formula & symmetry & case & method & formation energy [eV] \\
\hline
Sr$_{2}$B$_{2}$S$_{5}$ & P1 & neutral sulfur self-interstitial, pure-element reservoirs, 36-atom supercell & DFT-PBEsol & 0.12 \\